First-principles data

## CdSiN₂ in #160
PBE+D3(BJ) results
elastic stiffness constant C44: 48.14 GPa

## ZrTaNb₂N₄ in #187, ε_[0001] = -1.5%, uniaxial
PET-MAD-S 1.6 (machine-learned potential) results
cell volume per atom: 10.9 Å³/atom